monoclinic ordered Ga0.75Al0.25P (#6) / r2SCAN / calculated energy band gap: 1.73 eV
orthorhombic Y2ScInN4 (#47) / PBEsol (remark: doubtful) / mean electronic dielectric constant ε∞: 11.16 / n∞ (orientational average): 3.341
tetragonal ordered ZnS0.5Se0.5 (#115) / LDA / mean atomic volume: 20.0 Å3/atom
monoclinic Zn2BN2Cl (#15) / PBEsol0 / calculated energy band gap: 4.55 eV
tetragonal Ga2Se2Te (#109), -1% axial strain in the [001] direction / B3PW91 / calculated energy band gap: 2.97 eV
orthorhombic Nb11Os (#71) / PBEsol / mean atomic volume: 17.1 Å3/atom
tetragonal ordered Zr0.5Ti0.5N (#123) / LDA / DOS within ~0.2 eV of EF: 0.400 states/eV per atom / average electron speed at the Fermi level: 7.464 10⁵ m/s / relative energy E_rel (reference: P-6m2 structure): -46.39 meV per atom
orthorhombic In2GaAlAs4 (#38) / LDA (remark: doubtful: it includes the strain energy of another functional's geometry) / formation energy from the elements: -0.28 eV/atom
tetragonal Zr4CoPd (#123) / HSE06 / magnetic moment: 0.27 Bohr magnetons per atom
cubic ScAu2Ga (#225) / r2SCAN / mean atomic volume: 17.7 Å3/atom
tetragonal Li2GeN2 (#139) / PET-OMat-S (machine-learned potential) / elastic modulus C44: 4.38 GPa / Poisson's ratio (Voigt–Reuss–Hill average): 0.351
cubic Al2VAsO8 (#216) / PBEsol / formation energy from the elements: -2.14 eV/atom
orthorhombic VHf2NbC4 (#47) / rSCAN (remark: doubtful: it includes the strain energy of another functional's geometry) / formation energy from the elements: -0.80 eV/atom
rhombohedral KYSeTe (#160) / PET-MAD-S 1.6 (machine-learned potential) / Tr(κL)/3 at 300 K: 3.256 W/(m·K) / lattice thermal conductivity perpendicular to the c axis at 300 K: 3.925 W/(m·K) / κph ∥ c at 300 K: 1.917 W/(m·K) / directionally averaged lattice thermal conductivity at 300 K without isotope scattering: 3.325 W/(m·K)
orthorhombic TaNb2Pd6Al3 (#65) / HSE06 / formation energy from the elements: -0.72 eV/atom
tetragonal BaLa2O2 (#139) / BLYP (remark: doubtful: it relaxed to a cell whose proportions differ from the given one's by over 8%) / B0: 25 GPa